Calculated properties

At the DFT (r2SCAN) level, Hf6TaIn5 [Cmmm] shows a Ta-site V_zz of 13.4 ×10²¹ V/m², an EFG asymmetry parameter η at the Ta site of 0.07, a Ta quadrupolar coupling magnitude of 1028 MHz and a highest zero-field quadrupole resonance frequency of the Ta nuclei of 220 MHz. According to hybrid DFT (HSE06), monoclinic CoPO4 [No. 4] has a calculated minimum direct band gap of 3.03 eV. According to DFT (r2SCAN), RhIrZn6 [Pmm2] has a Re(ε) at 633 nm of -3.0 and an imaginary part of the relative permittivity at 633 nm of 20. According to r2SCAN+U+rVV10, rhombohedral V3NaBr8 [No. 166] has a V 3d orbital occupancy per atom of 3.6, a normalized first moment of the occupied V 3d projected density of states about E_F of -1.44 eV, a Br 4p orbital occupancy per atom of 5.5 and a normalized first moment of the occupied Br 4p projected density of states about E_F of -3.07 eV. According to DFT (r2SCAN), monoclinic Ru2Ca3O7 [No. 13] has a magnetic moment per atom of 0.3 Bohr magnetons per atom. At the DFT (r2SCAN) level, monoclinic PbGeP2O8 [No. 12] shows a Ge 4p orbital occupancy per atom of 1.0, a normalized first moment of the occupied Ge 4p projected density of states about the VBM of -6.70 eV, a P 3p orbital occupancy per atom of 1.1, a normalized first moment of the occupied P 3p projected density of states about the VBM of -5.25 eV, an O 2p orbital occupancy per atom of 5.0 and a normalized first moment of the occupied O 2p projected density of states about the VBM of -2.92 eV. At the r2SCAN+U level, rhombohedral CoAgF3 [No. 167] shows an Ag 4d orbital occupancy per atom of 10, a normalized first moment of the occupied Ag 4d projected density of states about the VBM of -0.88 eV, a Co 3d orbital occupancy per atom of 7.1, a normalized first moment of the occupied Co 3d projected density of states about the VBM of -2.25 eV, a F 2p orbital occupancy per atom of 5.7 and a normalized first moment of the occupied F 2p projected density of states about the VBM of -4.16 eV. According to r2SCAN+U, rhombohedral CeLiNa2I6 [No. 146] has a ΔE to next VB (same spin) of 0.50 eV and an E_VBM − E_VBM(opposite spin) of 0.48 eV.